Q: What does HSE06 give for Li₂RuNbO₆ (space group R3̄)?
A: The calculated band gap is 2.55 eV.